Computed values

crystal  space group  system  functional  remark  defect formation energy [eV]
Ca2Rh4InSb3  P-4m2  neutral Sb vacancy defect (4-fold site), relative to the pure elements, supercell of 30 atoms  BEEF-vdW  doubtful: it includes the strain energy of another functional's geometry  1.8
SnGe6Si  Cm  neutral Si vacancy defect (next to 4 Ge), relative to the pure elements, supercell of 48 atoms  optB86b-vdW  doubtful: it includes the strain energy of another functional's geometry  1.5
InTaO4 (indium orthotantalate)  Cmmm  neutral Ta vacancy defect, relative to the pure elements, supercell of 24 atoms  HSE06  doubtful: it includes the strain energy of another functional's geometry  19.3
In4GaN5  Imm2  neutral interstitial In, relative to the pure elements, supercell of 30 atoms  GAM  doubtful: it includes the strain energy of another functional's geometry  7.3
ZnNbF6  R-3  neutral interstitial F, relative to the pure elements, supercell of 32 atoms  PBEsol  -  -4.0
Ge2Si  Cm  neutral antisite Ge on the Si sublattice (site 1 of 4), supercell size: 72 atoms, chemical potential limit: Ge-rich  HSE06  doubtful: it includes the strain energy of another functional's geometry  0.1
La2PtZn3Ga4  P-4m2  neutral interstitial Zn, relative to the pure elements, supercell of 30 atoms  rev-vdW-DF2  doubtful: it includes the strain energy of another functional's geometry  1.8
Ti4GaC2  Cmcm  neutral Ga vacancy, 42-atom cell, from the pure elements  HSE06  doubtful: it includes the strain energy of another functional's geometry  2.8
Cs2AuCdO  P-1  neutral Cs vacancy defect (3-fold site), relative to the pure elements, supercell of 30 atoms  r2SCAN+SOC  doubtful: it includes the strain energy of another functional's geometry  1.5
AuInCr4S8  F-43m  neutral antisite In on the Cr sublattice, relative to the pure elements, supercell of 28 atoms  PET-OMat-S (machine-learned potential)  -  0.9
InGa3PAs3  Pmm2  neutral antisite As on the In sublattice, relative to the pure elements, supercell of 32 atoms  HSE06  doubtful: it includes the strain energy of another functional's geometry  2.3
SrCa3Pt  Pm-3m  neutral Sr vacancy, 40-atom cell, from the pure elements  HSE06  doubtful: it includes the strain energy of another functional's geometry  0.7